formula; space group; method; result
monoclinic Cd1 Te3 Zn2; #9; r²SCAN+rVV10; "C11 81.1 GPa; C12 35.6 GPa; C13 29.7 GPa; C22 81.7 GPa; C23 30.0 GPa; C33 85.2 GPa"
orthorhombic Ca1 Ge2 Pt1; #63; r²SCAN; "C44 47.4 GPa; C55 46.1 GPa; C66 14.0 GPa"
monoclinic Ba2 Ge1 Zn2; #12; r²SCAN; C46 -0.4 GPa
HfMnRhIr; F-43m; r²SCAN; "C11 257 GPa; C12 174 GPa; C44 109 GPa"
FeTe6O13; P-1; r²SCAN+U; "C44 31.5 GPa; C55 31.0 GPa; C66 35.8 GPa; C14 13.7 GPa; C15 -1.8 GPa; C16 4.4 GPa"
La2IrZn2; C2/m; r²SCAN; C46 2.5 GPa
monoclinic Ga2 S2 Se1; #9; r²SCAN; "C11 59.9 GPa; C12 16.8 GPa; C13 16.2 GPa; C22 54.8 GPa; C23 22.5 GPa; C33 102 GPa"
tetragonal Hf2 La2 O5 S2; #139; r²SCAN; "C11 240 GPa; C12 74.8 GPa; C13 92.5 GPa; C33 182 GPa; C44 39.4 GPa; C66 91.0 GPa"